First-principles data

Compound; Symmetry; Method; Volume [A^3/atom]
Ca2NiSn2; #12; DFT (r2SCAN); 25